crystal & symmetry & case & theory & remark & result \\
\hline
magnesium and tantalum co-doped zinc blende GaN, 4.17 at.% Mg and 2.08 at.% Ta on the cation sublattice & - & stress-free, one quasi-random Ga45Mg2TaN48 cell & LDA & the same calculation in HSE06 missed its lab check & calculated energy band gap (counting any defect levels) 1.60 eV \\
Al(CH$_{3}$)F$_{2}$ adsorbed on the Al/Ru-terminated RuAl(110) surface & - & - & rev-vdW-DF2 & - & vibrational zero-point energy change accompanying adsorption 0.01 eV; net Bader charge of the adsorbate -0.04 e; ΔWF on adsorption, 1.01 nm² per adsorbate 0.41 eV; ω$_{max}$ of the adsorbate (harmonic) 3010 cm⁻¹ \\
O-vacancy defect near the interface between SiO$_{2}$ and Ge(001) & - & 0.5 Å into the amorphous SiO2 from interface 1, total charge 0, reaction: Si-Ge + H2O → Si-OH + H-Ge & HSE06 & one path at one site in one model; may include a change elsewhere in the stack; more than one step, with one saddle converged; not checked against measurements & transition-state energy relative to the isolated neutral site and gas-phase H$_{2}$O 0.91 eV \\
amorphous multicomponent oxide with In, Ga and Zn cations in a mole ratio of 1:3:6 & - & O atom (bonded to 2 Ga and 2 Zn at 1.87 to 2.33 Å), defect-free, quenched sample 6 & LAK on r²SCAN geometries & such values missed their lab check; a learned potential made the glass & nuclear quadrupole coupling constant C_Q of ¹⁷O -2.92 MHz \\
gaseous C2H4 & - & name: ethylene & G0W0@ωB97X-D3(BJ)//ωB97X-D3(BJ) & not checked against measurements & binding energy of the occupied level numbered 6 from the HOMO, degenerate sets counted once 24.7 eV \\
cubic copper & Fm$\bar{3}$m, #225 & (100) cleavage through a layer of substitutional Ti on Cu sites, 3.92 Ti per nm² or 1 per 4 primitive cells of the plane, neutral cell, cut between atomic planes 1.79 Å apart & r²SCAN+rVV10 on r²SCAN geometries & not checked against measurements & change in the work of rigid separation from the pure host value, per titanium atom 0.29 eV; maximum traction under rigid separation (estimated at the r2SCAN peak-traction opening) 25.4 GPa; relative change in cohesive strength vs. the pure crystal (estimated at the r2SCAN peak-stress separation) 0.6 % \\
monoclinic hafnium oxide & P2$_{1}$/c, #14 & W–La defect pair ($\mathrm{W_{Hf}}$–$\mathrm{La_{Hf}}$), charge -1, spin 1, about C1 symmetry, nucleus: Hf with 7 O at 2.05 to 2.26 Å, 3.4 Å from the atom with the most spin & HSE06 & hardly checked against measurements for such a metal; the isotropic part lacks core polarization & isotropic hyperfine coupling constant of ¹⁷⁷Hf 6.67 MHz; ¹⁷⁷Hf anisotropic hyperfine parameter b (A∥ = a + 2b) -0.21 MHz \\
the second transition state in the aqueous cleavage of the Ta-O bond of TaO(OH)2-OTaO(OH)2 (a cluster model of Ta2O5) by HF2⁻ & - & no further explicit waters, etchant at 1 mol/L, a path on which the metal first binds the new group; at this point: Ta-F forms and H transfer & B3LYP-D4/C-PCM & - & Ta–O(leaving group) distance 2.037 Å; abs(ν$_{imag}$) 83 cm⁻¹; interatomic distance r(Ta-F) for the developing bond 3.130 Å; bond angle between the attacking and departing groups 78 degrees \\